Calculated properties

GaAlSb2 (Pmm2) by DD-r²SCANH => calculated Eg^dir 1.352 eV
ScTaGa (P4/nmm) by PBEsol => product of resistivity and electron mean free path along the c direction 88.44 10⁻¹⁶ Ω m², polycrystalline Poisson's ratio ν (Hill average) 0.371
Hf5ZrO3 (P31m) by HSE06 => volume 15.4 A^3/atom
ScGa5N6 (P-4m2) by PBEsol => bulk modulus B0 180 GPa